Calculated properties

With optB88-vdW//r2SCAN+rVV10, we obtain for the reaction [C3H7O]* + Ru(EtCp)2 → EtCp* + [C3H7O]Ru(EtCp) (Ru(EtCp)2 = bis(ethylcyclopentadienyl)ruthenium) at a full inhibitor layer of isopropanol (bound by iPrOH → C3H7O* + ½ H2; 3.4 per nm²) on Cu(111) (clean surface) (1.48 nm² cell) (remark: not checked against measurements) an energy of the separated products relative to the separated reactants of 2.36 eV.
Calculations on the reaction O-[C3H9Si]* + Ni(dmap)2 → O-Ni(dmap)* + [C3H9Si]dmap (Ni(dmap)2 = bis(1-dimethylamino-2-propoxo)nickel) at a full inhibitor layer of (dimethylamino)trimethylsilane (bound by SiMe3(NMe2) + H* → SiC3H9* + C2H7N; 2.8 per nm²) on amorphous SiO2 with 4.1 OH per nm² (1.45 nm² cell) with optB88-vdW//r2SCAN+rVV10 (remark: not checked against measurements; one patch of a glass that a learned potential made; the slab has a lower form) yield an energy of the adsorbed products relative to the separated reactants of 1.13 eV and an energy of the separated products relative to the separated reactants of 0.95 eV.
Calculations on the reaction C2F3O2* + H2 → CF3COOH + H* at a full inhibitor layer of CF3COOH (bound by CF3COOH → C2O2F3* + ½ H2; 5.6 per nm²) on clean TiN(100) (1.78 nm² cell) with rev-vdW-DF2//r2SCAN+rVV10 (remark: r2SCAN+rVV10 missed its lab check on layers' densities and losses) yield an energy of the adsorbed products relative to the separated reactants of 1.58 eV, an energy of the separated products relative to the separated reactants of 2.64 eV and a product desorption energy of 1.06 eV.
With rev-vdW-DF2//r2SCAN+rVV10, we obtain for the reaction O-H* + ZrCp(NMe2)3 → O-Zr(C5H5)(NMe2)2* + HNMe2 (ZrCp(NMe2)3 = (cyclopentadienyl)tris(dimethylamido)zirconium) at a full inhibitor layer of butanethiol (bound by BuSH + OH* → C4H9S* + H2O; 3.3 per nm²) on amorphous HfO2 with 6.7 OH per nm² (1.19 nm² cell) (remark: not checked against measurements; a surface atom is drawn up, over an unknown barrier; one patch of a glass that a learned potential made) an energy of the adsorbed products relative to the separated reactants of 0.01 eV and an energy of the separated products relative to the separated reactants of 0.28 eV.